First-principles data

ωB97M-V//ωB97X-D3(BJ) gives the gas-phase dissociation Ag(dmae)⁻ (rearranged) → Ag⁻ + dmae (dmae: 2-dimethylaminoethoxo) (remark: not checked against measurements) a dissociation energy (T = 0 K) of 2.00 eV.
ωB97M-V//ωB97X-D3(BJ) predicts that the gas-phase dissociation Zr(SiH3)(OMe)3⁺ → Zr(OMe)3 + SiH3⁺ (remark: not checked against measurements) has a dissociation energy (T = 0 K) of 2.89 eV.
ωB97M-V//ωB97X-D3(BJ) predicts that the gas-phase dissociation ScHEt2⁺ → ScHEt + C2H5⁺ (remark: not checked against measurements) has a dissociation energy (T = 0 K) of 3.27 eV.
ωB97M-V//ωB97X-D3(BJ) gives the gas-phase dissociation InMe2(OCH2CF3)⁻ → InMe(OCH2CF3) + CH3⁻ (remark: not checked against measurements) a dissociation energy (T = 0 K) of 3.44 eV.
ωB97M-V//ωB97X-D3(BJ) gives the gas-phase dissociation dmae⁺ (rearranged) → (CH3)2NCH2CH2 + O⁺ (parent molecule: 2-dimethylaminoethoxyl radical) (remark: not checked against measurements; unsure, as CCSD(T) disagrees) a dissociation energy (T = 0 K) of 12.99 eV.
ωB97M-V//ωB97X-D3(BJ) gives the unimolecular decomposition of the free CF₃CH₂CHF₂ cation to F + CF₃CH₂CHF⁺ (parent molecule: 1,1,1,3,3-pentafluoropropane) (remark: not checked against measurements; the ion is at best metastable) a dissociation energy (T = 0 K) of 1.52 eV.
ωB97M-V//ωB97X-D3(BJ) predicts that the gas-phase dissociation HfCl(OMe)⁻ → Hf(OMe) + Cl⁻ (remark: not checked against measurements) has a dissociation energy (T = 0 K) of 2.32 eV.
ωB97M-V//ωB97X-D3(BJ) gives the gas-phase dissociation CF3CF2CH3⁺ → CH3CF2⁺ + CF3 (parent molecule: 1,1,1,2,2-pentafluoropropane) (remark: not checked against measurements) a dissociation energy (T = 0 K) of 0.38 eV.
ωB97M-V//ωB97X-D3(BJ) gives the gas-phase dissociation NtBu⁻ → (CH3)2CN + CH3⁻ (parent molecule: tert-butylnitrene) (remark: not checked against measurements) a dissociation energy (T = 0 K) of 0.98 eV.
ωB97M-V//ωB97X-D3(BJ) predicts that the gas-phase dissociation Si(SiMe3)F2⁺ → Si(SiMe3)F + F⁺ (remark: not checked against measurements) has a dissociation energy (T = 0 K) of 16.31 eV.
ωB97M-V//ωB97X-D3(BJ) predicts that anion dissociation (CH₃CHF⁻ → C₂H₃F + H⁻, gas phase) (parent molecule: 1-fluoroethyl radical) (remark: not checked against measurements) has a dissociation energy (T = 0 K) of 0.86 eV.
ωB97M-V//ωB97X-D3(BJ) gives anion dissociation (SiFClBr₂⁻ → SiClBr₂ + F⁻, gas phase) (remark: not checked against measurements) a dissociation energy (T = 0 K) of 4.14 eV.
ωB97M-V//ωB97X-D3(BJ) gives the gas-phase reaction CCl₃O⁻ → COCl₂⁻ + Cl (parent molecule: trichloromethoxy radical) (remark: not checked against measurements) a dissociation energy (T = 0 K) of 2.94 eV.
ωB97M-V//ωB97X-D3(BJ) gives the gas-phase dissociation Si(OMe)3(StBu)⁻ (in loosely held pieces) → Si(OMe)2(StBu)⁻ + OCH3 (remark: not checked against measurements) a dissociation energy (T = 0 K) of 3.67 eV.
ωB97M-V//ωB97X-D3(BJ) gives the gas-phase dissociation MoFCl3⁺ → MoFCl2⁺ + Cl (remark: not checked against measurements) a dissociation energy (T = 0 K) of 3.36 eV.
ωB97M-V//ωB97X-D3(BJ) gives the gas-phase dissociation C3F3⁺ → CFCCF⁺ + F (parent molecule: trifluoropropargyl radical) (remark: not checked against measurements) a dissociation energy (T = 0 K) of 5.59 eV.